DFT results

1. NiAl (Pm-3m, #221), Pt diffusing by the vacancy mechanism, on Al's site, paired with a vacancy of Al: RPBE on r2SCAN geometries (remark: not checked against measurements) solute-vacancy binding energy (positive if they attract) 0.36 eV
2. H-covered Ge(001)-2×1, with its top layer of Si, reaction H* + H* → H2(g) (recombinative desorption) at the two atoms of one dimer (Si-H and Si-H), 2.56 nm² cell: r2SCAN+rVV10 zero-point correction to the activation barrier -0.10 eV, zero-point correction to the reaction energy (to the separated products) -0.15 eV
3. 2H-AlN, C$_{N}$-V$_{Al}$ complex, charge -1, spin 1/2, about Cs symmetry, nucleus: Al with 4 N at 1.87 to 1.89 Å, 1.87 Å from the atom with the most spin, mean of 2 alike: PBEsol on HSE06 geometries (remark: this charge is never the stable one) quadrupole coupling eQVzz/h of ²⁷Al -3.67 MHz, net spin on the atom (in its Voronoi cell) 0.001 electrons
4. β-Ga$_2$O$_3$ (-401) twin boundary: r2SCAN meta-GGA (remark: not checked against measurements) grain boundary energy 0.981 J/m², excess volume per area 0.09 Å
5. gaseous CH3C≡CH⁺, doublet, cation of: propyne: ωB97X-D3(BJ) shortest C-H bond length 1.077 Å, longest C-H bond length 1.111 Å, shortest C-C bond length 1.243 Å, longest C-C bond length 1.418 Å
6. solution-phase reaction H$_2$O + Ga(OH)$_2$(OGaF(OH)(H$_2$O))(H$_2$O) → GaF(OH)$_2$(H$_2$O) + Ga(OH)$_3$(H$_2$O) (H2O solvent), undissociated molecules at 1 mol/L in pure water, no explicit solvent: DLPNO-CCSD(T)/CBS//B3LYP-D4 plus ωB97M-V/SMD solvation (remark: checked against only a few measurements) Gibbs energy of reaction at 25 °C 30.4 kJ/mol
7. a 2-atom Ir cluster on α-cristobalite SiO2(101) with 4.9 single silanols per nm², lowest form found, unreacted with the surface: DFT (PBEsol) (remark: the same calculation in r2SCAN+rVV10 missed its lab check; rests on an intact structure that is metastable against reacting with the surface; a cluster changed between flat and heaped in this method; the flat form isn't level) energy per atom relative to the bulk metal 4.98 eV, binding energy per atom against free atoms (positive if bound) 3.39 eV
8. vacant O site in amorphous InGaZnO$_4$, mean over 4 sites with 2 In + 2 Zn around the O site, Fermi level at the conduction band minimum, against ½O2: HSE06 hybrid DFT (remark: a learned potential made the glass; not checked against measurements) formation energy (charge +2) 3.00 eV
9. amorphous Al2O3 with 7.2 OH per nm², reaction [C5H9O2]* + MoO2Cl2 → Cl* + [C5H9O2]MoO2Cl* at a full inhibitor layer of pivalic acid (bound by tBuCOOH + OH* → C5H9O2* + H2O; 3.6 per nm²), 1.11 nm² cell: r2SCAN+rVV10 (remark: an unconfirmed saddle; one patch of a glass that a learned potential made; the slab has a lower form) reacting Mo-O distance at the transition state 3.44 Å, reacting Cl-Al distance at the transition state 3.22 Å, reacting Mo-Cl distance at the transition state 2.26 Å, reacting O-Al distance at the transition state 1.86 Å
10. TiO$_2$ (anatase, 16 f.u.) with 1 of the Ti sites occupied by Ba and 1 of the O sites vacant, lowest arrangement found, stress-free: HSE06 on r2SCAN+rVV10 geometries (remark: the same calculation in r2SCAN+rVV10 missed its lab check; the rutile cell is partly reconstructed; the rutile cell can't hold a distortion that may lower it; the anatase cell is partly reconstructed; these methods wrongly put other TiO2 phases below rutile) energy relative to the rutile phase -82.8 meV per formula unit
11. H_O in an amorphous-SiO$_2$ stack between TaN(001) electrodes carrying 4.0×10¹⁴ additional O per cm², 2.6 Å from the electrode's outer plane at interface 1, at a site bonded to 1 Si + 1 Ta, 8.0×10¹³ per cm²: LAK (remark: one site in one model; not checked against measurements) formation energy at the electrode's Fermi level (against H2 molecules and O2 molecules) 4.92 eV
12. slab model of the monoclinic ZrO$_2$ (-111) surface (P21/c, free-standing, 6 cation layers), bare, doped with 1 Ge for Zr per 44 Å² cell, dopants in the middle layers: r2SCAN+rVV10 (remark: not checked against measurements) mean effective coordination number of Ge 5.6, mean bond length of Ge 1.922 Å, mean Bader charge of Ge 2.50 e, mean change in the bond vectors far from the dopants 0.06 Å
13. IrF$_6$ + Al(CH$_3$)$_3$ → Ir(CH$_3$)F$_5$ + Al(CH$_3$)$_2$F (gas-phase ligand exchange): PW6B95-D3(BJ)//ωB97X-D3(BJ) (remark: not checked against measurements; strong spin-orbit coupling is left out) reaction enthalpy at 298 K -201.9 kJ/mol
14. SiH$_3$ adsorbed on Ir(111)-(2×2)-O with 0.25 ML O in fcc hollows, coverage 0.98 per nm², intact: vdW-DF2 (remark: at best metastable, as a reacted form is lower in r2SCAN+rVV10) shortest bond from adsorbate Si to surface Ir 2.46 Å
15. adsorbate-free W(110) surface, ordered monolayer of the alcohol C4H10O (R-OH → RO* + ½ H2, R = butyl): rev-vdW-DF2 (remark: this kind of calculation missed its lab check) packing density with the lowest energy per molecule (out of 3.54, 4.04 and 4.72) 3.54 molecules/nm²
16. SiH$_3$SiH$_2$ on Cl-precovered Mo(110) (8.9 Cl/nm²), 1.12 nm² cell: r2SCAN+rVV10//rev-vdW-DF2 (remark: the same calculation in rev-vdW-DF2 missed its lab check on clean surfaces; an adsorbed state may be short-lived) formation energy (against SiH4(g) and H2(g)) 0.09 eV, change in adsorption energy from the clean surface (positive if weaker) 2.56 eV
17. wet-etch step in which aqueous OH⁻ breaks the Ge-Si bond of the SiGe cluster model GeH$_3$-SiH$_3$, 3 further explicit waters, etchant at 1 mol/L, direct path with no adduct: B3LYP-D4/C-PCM (remark: this method missed its lab check; ωB97M-V's barriers for Ge and SiGe are far above those from measured etch rates) Gibbs energy rise at 25 °C (between the two points that set ωB97M-V's barrier) 129.3 kJ/mol
18. Al(N(CH3)2)3F adsorbed on Al/Rh-terminated RhAl(110): rev-vdW-DF2 shortest bond from adsorbate Al to surface Rh 3.11 Å, shortest bond from adsorbate Al to surface Al 3.11 Å, shortest bond from adsorbate N to surface Rh 2.34 Å, shortest bond from adsorbate N to surface Al 2.06 Å, longest Al-N bond length within the adsorbate 1.94 Å, longest C-N bond length within the adsorbate 1.49 Å
19. Si-I, Al$_{Si}$-Fe$_{i}$ complex, in its lowest form at each charge: DD-r2SCAN transition level above valence band (+1/0) 0.13 eV, pressure coefficient of the transition level's height above the valence band (+1/0) -11 meV/GPa, pressure coefficient of the transition level's depth below the conduction band (+1/0) -6 meV/GPa
20. TiN (100), bare, reaction Ru(tmm)(CO)3 → C7H5O3Ru* + H* (by C-H scission, with the H going to the surface's N; Ru(tmm)(CO)3 = tricarbonyl(trimethylenemethane)ruthenium), 1.16 nm² cell: r2SCAN+rVV10 Bader charge of the reacting Ti atom at the transition state 1.87 e, Bader charge of the reacting N atom at the transition state -1.75 e, Bader charge of the reacting C atom at the transition state -0.50 e, Bader charge of the reacting H atom at the transition state 0.35 e
21. rutile TiO2 with 2 Sc for Ti and 1 O vacancy in 8 formula units, lowest arrangement found, (110) film clamped to the lattice of SnO2, space group Cm, the ideal rutile cell's axes a ≤ b: r2SCAN+rVV10 (remark: not checked against measurements; for one orientation of the dopants; from finite fields, so perhaps 2-3% low) optical permittivity along a 5.12, optical permittivity along b 5.14, optical permittivity along c 5.79
22. the reaction Rh(hfac)(CO)2* + O* → Rh(CO)2* + CF3C(O)2CHC(CF3)O* on Rh(111), hfac: hexafluoroacetylacetonate: RPBE//rev-vdW-DF2 (remark: this method puts whole depositions too far uphill) reaction energy (each species adsorbed separately) 0.76 eV
23. amorphous Ga-Zn oxide (Ga:Zn = 5:1), Zn atom (bonded to 4 O at 1.91 to 2.04 Å), defect-free, quenched sample 1: LAK on r2SCAN geometries (remark: such values missed their lab check; a learned potential made the glass) quadrupole coupling C_Q of ⁶⁷Zn 16.7 MHz
24. parallel-stacked bilayer InSe switched from AbbA BccB to AbbA CaaC by interlayer sliding, sites lettered from the bottom, anions in capitals: HSE06-D3(BJ) on r2SCAN+rVV10 geometries (remark: not checked against measurements) change in the electrostatic potential step (vacuum above minus below) -0.5 mV, switchable 2D polarization (half the magnitude of the change in the vertical dipole per area) 0.002 pC/m
25. wurtzite AlN containing 50 at.% scandium relative to total cations, stress-free, one quasi-random Al24Sc24N48 cell, single domain: HSE06 hybrid DFT piezoelectric constant d33 137.1 pm/V, piezoelectric constant d31 -44.8 pm/V, piezoelectric constant d15 -0.9 pm/V, piezoelectric constant d33,f of a clamped film (along c) 32.38 pm/V
26. Si dangling bond (backed by two N and one O) with added H near the interface of Si4O5N2 on Si(001), 4.1 Å into the amorphous Si4O5N2 from interface 1: r2SCAN meta-GGA (remark: one site in one model; a lower structure may be missing; not checked against measurements) binding energy (positive if bound) relative to interstitial H 4.3 Å into the amorphous Si4O5N2 (Fermi level at the VBM of Si) 1.59 eV, binding energy (positive if bound) relative to interstitial H 4.3 Å into the amorphous Si4O5N2 (Fermi level at mid-gap of Si) 1.89 eV, binding energy (positive if bound) relative to interstitial H 4.3 Å into the amorphous Si4O5N2 (Fermi level at the CBM of Si) 1.51 eV
27. tetragonal (P42/nmc) ZrO2 with Al on 6.25% of the cation sites and compensating vacancies on 1.56% of the O sites, clamped to the polar phase's (001) plane at -2% biaxial strain, in its own lowest orientation, one quasi-random Zr30Al2O63 cell: r2SCAN meta-GGA (remark: not checked against measurements) shortest edge of the pseudocubic cell 4.953 Å, middle edge of the pseudocubic cell 5.122 Å, longest edge of the pseudocubic cell 5.171 Å
28. the gas-phase dissociation nPrCHO → CH3CH2CHCHO + H, parent molecule: butanal: B2GP-PLYP-D3(BJ)//ωB97X-D3(BJ) (remark: not checked against measurements) bond dissociation energy at 0 K 3.76 eV
29. amorphous In$_2$O$_3$, In atom (bonded to 6 O; to 4 O without the defect; 2.75 Å from the defect) at interstitial H (charge -1; as a hydroxyl; nearest metals In at 2.6 Å, In at 2.6 Å, In at 2.8 Å, In at 2.9 Å and In at 3.0 Å): r2SCAN meta-GGA (remark: not checked against measurements; a learned potential made the glass; it may ionize in a larger cell; metals trap two of the electrons, and in HSE06 such forms are almost never as stable as charge +1; includes a lasting rearrangement of the glass; without the cell's charged background, about 0.2 eV higher per unit of positive charge; with the core hole its sign may differ) initial-state In 1s binding-energy shift (relative to its element's mean in the defect-free film) 0.29 eV, initial-state In 1s binding-energy shift (relative to the same atom without the defect) -0.07 eV
30. fourth transition state in the aqueous cleavage of the In-O bond of In(OH)2(H2O)-OZn(OH)(H2O)2 (a cluster model of an oxide of In, Ga, Zn or Sn, such as IGZO or ITO) by H2O2 (keeping its O-O bond), 3 further explicit waters, etchant at 1 mol/L, a path on which the metal first binds the new group; at this point: In-O breaks: B3LYP-D4/C-PCM In-O distance (bond to the leaving group) 3.187 Å, magnitude of the imaginary frequency 100 cm-1
31. amorphous InGaZnO_x (In/Ga/Zn molar ratio 2/1/1), O atom (bonded to 4 In; 2.32 Å from the defect) at an O vacancy holding two H (charge +2; as one H on metal and a hydroxyl; the missing O was bonded to 3 In and 1 Zn; nearest metals Zn at 1.8 Å, In at 2.1 Å, In at 2.4 Å, In at 2.4 Å and Ga at 3.8 Å): r2SCAN meta-GGA (remark: such values missed their lab check; a learned potential made the glass) quadrupole coupling C_Q of ¹⁷O 3.85 MHz, field-gradient asymmetry η 0.60
32. reaction Cu(hfac)(vtms)* → Cu(hfac)* + vtms* on Al-terminated θ-CuAl2(001) precovered with 15.9 Al per nm², 1.83 nm² cell, hfac: hexafluoroacetylacetonate, vtms: vinyltrimethylsilane, SiC5H12: rev-vdW-DF2 (remark: this method missed its lab check on clean surfaces' barriers; the surface itself rearranges; only an estimate, as no saddle converged; further bonds break past the saddle) energy of the transition state relative to the gas-phase reactant -2.59 eV